Formula; Space group; Case; Theory; Remark; Result
amorphous InGaZnO4 with 6.9 OH/nm²; -; "reaction O-H* + O-SiHCl2* → (O)2SiHCl* + HCl (later ligand exchange; following O-H* + SiHCl3 → O-SiHCl2* + HCl; the grafted Si is bonded to one O of the surface), A = 1.16 nm² per surface cell"; RPBE//r2SCAN+rVV10; "r2SCAN+rVV10 missed its lab check on barriers; may be largely strain; one patch of a glass that a learned potential made; the saddle covers only part of the step"; "activation energy Ea 0.81 eV; ΔE‡_rev (adsorbed products) 0.86 eV"
the gas-phase reaction BHI2 → BI + HI; -; -; PBE0-D3(BJ); "the same calculation in ωB97M-V missed its lab check on main-group barriers; the saddle lies below the separated products"; "one-step enthalpy of activation, 298 K 346.5 kJ/mol; ΔS‡ at 298 K and 1 bar for one step 38 J/(mol K)"
fragmentation of adsorbed COOH into CO and OH adspecies on Si-terminated t-WSi2(112); -; -; optB88-vdW//rev-vdW-DF2; not checked against measurements; surface reaction energy ΔE, each adsorbate in its own cell -0.88 eV
Ru(dmpd) adsorbed on Ru(10-15); -; dmpd: 2,4-dimethylpentadienyl; rev-vdW-DF2; this method missed its lab check; reaction energy of formation from solid ruthenium, gaseous CH4 and gaseous H2 3.85 eV
4H-silicon carbide; -; carbon–silicon divacancy (V_C–V_Si), 4H polytype, charge 0, spin 1, on the hexagonal site of Si and the quasi-cubic site of C, about Cs symmetry, nucleus: C with 3 Si at 1.83 Å, with the most spin, mean of 3 alike; r2SCAN on HSE06 geometries; "the ground state is unsure; in a test radical the isotropic part was over 25% off the all-electron value"; "isotropic ¹³C hyperfine coupling constant 84.1 MHz; anisotropic ¹³C HFC A_aniso (A∥ = A_iso + 2A_aniso) 23.5 MHz"
beta-silicon nitride; P6_3/m; O-Si pair (O_N–Si_N), q = -2, point group C1; PBEsol at r2SCAN's lattice; -; mean O–Si distance (defect O to 2 Si neighbours) 1.655 angstrom
aqueous-phase rupture of the Zr–N linkage in Zr(OH)3-NHZr(OH)3, a molecular model of surface-oxidised zirconium nitride, by H2O2 whose O–O bond stays unbroken; -; 3 additional explicit waters, etchant concentration 1 mol/L, via initial coordination of the entering group to the metal; r2SCAN-D4/SMD//B3LYP-D4; "this method missed its lab check; in ωB97M-V/SMD it lies below a neighboring minimum, so is no barrier from that side; includes the metal's uptake of water; the metal may hold too few waters; forms with a further bridge, which can be much lower, were left out"; TS3 free energy relative to the reactants at infinite separation (Zr-O bond-forming step with H transfer, T = 25 °C) -167.0 kJ/mol
Al3Ir (amorphous); -; simulated melt quench, clamped nuclei; PBEsol + Kubo-Greenwood; "the same calculation in r2SCAN missed its lab check on glasses; a learned potential made the glass"; resistivity at 0 K 212 μΩ cm
the gas-phase reaction BHI2 → BI2 + H; -; -; r2SCAN-D4//PBE0-D3(BJ); not checked against measurements; bond dissociation enthalpy at 298 K 399.8 kJ/mol
aqueous cleavage of the Si-O bond of SiH-O at a corner of the cage Si4O6, whose other corners bear H (a cluster model of hydrogen silsesquioxane) by acid hydrolysis with H3O⁺; -; with 3 extra explicit water molecules and 1 M etchant, via an associative route; ωB97M-V/C-PCM//B3LYP-D4; "this method missed its lab check; the change with temperature is unreliable; probably too high, as the hydronium must stay beside the bond"; "base-10 logarithm of the per-bond Eyring rate in s⁻¹ at 80 °C and an etchant concentration of 1 mol L⁻¹ 0.5; base-10 logarithm of the per-bond Eyring rate in s⁻¹ at 160 °C and an etchant concentration of 1 mol L⁻¹ 1.0"
bare Ge(001) slab with the (2×1) reconstruction; -; band of the antisymmetric Si-H stretch of SiH2 bonded to Ge and Si (one mode per cell) at the reacting site after the step Si2H6(g) → Si2H5* + H* (at neighbouring atoms of two dimers in one row (bare Ge and bare Ge)), in-plane cell area of 2.6 nm²; PBEsol; the product may have lower forms; average length of the bonds undergoing the stretching vibration 1.501 angstrom
gaseous chloromethane (CH3Cl); -; C atom (bonded to 3 H and Cl), free molecule; PBEsol ΔSCF on r2SCAN+rVV10 geometries; -; "carbon 1s ionisation energy referred to the vacuum level and calibrated against one measured line 292.50 eV; shift in C 1s core ionisation energy relative to carbon attached to 4 H in CH4 gas 1.66 eV"
krypton–zirconium neutral-atom pair in isolation; -; lowest state found, classical two-body scattering using the repulsive portion of V(R), COM collision energy; scalar-relativistic LDA; not checked against measurements; "momentum-transport cross section for collisions at 100 eV 4.98 Å²; momentum-transport cross section for collisions at 300 eV 3.02 Å²; momentum-transport cross section for collisions at 1000 eV 1.57 Å²; momentum-transport cross section for collisions at 3000 eV 0.825 Å²"
Al2CuMg; Cmcm; -; r2SCAN + Boltzmann transport; this method missed its lab check; "λa at 295 K, electron mean free path from (ρλ)_a/ρph,a 20.2 nm; λb at 295 K, electron mean free path from (ρλ)_b/ρph,b 18.2 nm; electron mean free path λ along c at 295 K, from the ρλ product and the phonon-limited resistivity 20.2 nm; λe along a (current-weighted, T = 295 K) 22.4 nm; current-weighted electron mean free path along the b axis at 295 K 20.1 nm; current-weighted electron mean free path along the c axis at 295 K 22.4 nm"
intermetallic HfSn2; P6_222; crystal structure from r2SCAN; HSE06; -; "Sharvin conductance per unit area through the (0001) plane 0.408 ×10¹⁵ S/m²; Sharvin conductance per unit area through the (10-10) plane 0.480 ×10¹⁵ S/m²; Sharvin conductance per unit area through the (11-20) plane 0.483 ×10¹⁵ S/m²; Sharvin conductance per unit area through the (10-11) plane 0.463 ×10¹⁵ S/m²"
technetium–silver neutral-atom pair in isolation; -; energetically most favorable electronic state identified; scalar-relativistic r2SCAN; -; "HOMO level at 1.4 Å separation -3.75 eV; HOMO level at 1.5 Å separation -4.19 eV; HOMO level at 1.6 Å separation -4.15 eV; HOMO level at 1.8 Å separation -3.30 eV; HOMO level at 2 Å separation -3.28 eV; HOMO level at 2.2 Å separation -3.29 eV"